Simulation summary

a 3-layer stack of WSi2N4 in AbBcBbA BcCaCcB CaAbAaC stacking, sites lettered from the bottom, anions in capitals by HSE06 on r2SCAN+rVV10 geometries (remark: not checked against measurements) → share of the conduction band minimum on layer 2 from the bottom 0.00 %, share of the conduction band minimum on layer 3 from the bottom 100 %
amorphous InGaZnO4 generated with a cooling rate of 270 K/ps, O atom (neighbours Ga at 1.83 Å (which has 4 O), Zn at 2.07 Å (4 O), Zn at 2.07 Å (3 O), In at 2.14 Å (6 O); 3.06 Å from the defect) at an O vacancy (charge +2; the missing O was bonded to 1 In, 1 Ga and 1 Zn; nearest metals Zn at 2.1 Å, In at 2.5 Å, Ga at 3.0 Å, Ga at 3.1 Å and Ga at 3.5 Å) by LAK with a full core hole on r2SCAN geometries (remark: such values missed their lab check; a learned potential made the glass) → shift of the onset of the O K-edge absorption (relative to the same atom without the defect) 0.62 eV, shift of the centroid of the O K-edge absorption (relative to the same atom without the defect) 0.31 eV
amorphous Al2O3 film with TiN(001) top and bottom electrodes, Al atom (bonded to 3 O at 1.75 to 1.82 Å and 1 N at 1.89 Å; 2.1 Å into the amorphous Al2O3 from the electrode's outer plane) in a stack by r2SCAN ΔSCF (remark: atoms' shifts narrowly missed their lab check; one small model of the interface; the stack has a lower, rebuilt form; the shift's zero is unsure by a few tenths of an eV; the frozen core made Al's shifts 12% off in test molecules) → core-level Al 2p binding-energy shift (relative to the mean line 3 to 5.5 Å from the metal in the amorphous Al2O3) -1.05 eV
amorphous In-Ga-Zn-O (In:Ga:Zn = 4:2:3), In atom (bonded to 5 O; 3.79 Å from the defect) at interstitial H (charge +1; as a hydroxyl; nearest metals Zn at 2.4 Å, In at 2.5 Å, Zn at 2.5 Å, In at 2.6 Å and In at 2.6 Å) by r²SCAN (remark: such values missed their lab check, which had only other elements; a learned potential made the glass; the sign means little, as η is near 1) → quadrupole coupling C_Q of ¹¹⁵In -110 MHz, field-gradient asymmetry η 0.92
MoF5* + Al* → MoF4* + AlF* step on the (110) surface of Mo by RPBE//rev-vdW-DF2 (remark: only an estimate, as no saddle converged) → activation barrier from the separately adsorbed reactants 0.53 eV
Na/GaS monolayer with one upper-face S monovacancy (one Na atom, no substrate), binding site reached from above, in-plane periodic sheet, 63 atoms per cell excluding the adatom by r2SCAN+rVV10 → highest filled level relative to the vacuum (on the atom's side) -4.13 eV, lowest empty level relative to the vacuum (on the atom's side) -3.50 eV
planar-constrained hexagonal h-AlN with 16.7% of the cations replaced by Mg and 8.33% by Ta, zero stress, one Al36Mg8Ta4N48 special quasirandom structure (SQS) by HSE06 on r2SCAN+rVV10 geometries (remark: this method missed its lab check) → calculated band gap (counting any defect levels) 2.0 eV
the gas-phase reaction Pt(MeCp)(CH3)3 → Pt(MeCp)(CH3)2 + CH3 by a collision-limit estimate on r2SCAN-D4//PBE0-D3(BJ) with Lindemann falloff (remark: not checked against measurements) → log10 of an upper bound on the rate constant in s⁻¹ (300 °C, in 100 Pa of N2) 0.7
electron-impact cracking of CoI2 gas to CoI⁺ + I + 2e⁻ by ωB97M-V//ωB97X-D3(BJ) (remark: not checked against measurements; includes a large, rough spin-orbit shift) → thermochemical threshold energy at 0 K 11.13 eV
Co (0001), bare, reaction Ru(EtCp)2 → C14H17Ru* + H* (by C-H scission; Ru(EtCp)2 = bis(ethylcyclopentadienyl)ruthenium), 0.84 nm² surface unit cell by optB88-vdW//r2SCAN+rVV10 (remark: r2SCAN+rVV10 missed its lab check on barriers; crowded by its periodic images; the saddle may be that of another motion) → transition-state energy (relative to the separated reactants) -0.45 eV
Rh2YSi2 in No. 139 by r2SCAN + spin-orbit coupling (remark: not checked against measurements) → ballistic conductance per area (across the (001) plane) 0.585 ×10¹⁵ S/m², ballistic conductance per area (across the (100) plane) 0.422 ×10¹⁵ S/m², ballistic conductance per area (across the (110) plane) 0.410 ×10¹⁵ S/m², ballistic conductance per area (across the (101) plane) 0.445 ×10¹⁵ S/m², ballistic conductance per area (across the (111) plane) 0.433 ×10¹⁵ S/m², ballistic conductance per area (mean over all planes) 0.479 ×10¹⁵ S/m²
am-In2O3, In atom (bonded to 5 O at 2.05 to 2.28 Å), defect-free quenched configuration #2 by r2SCAN with semicore states (remark: such values missed their lab check, which had only other elements; a learned potential made the glass) → quadrupole coupling C_Q of ¹¹⁵In -148 MHz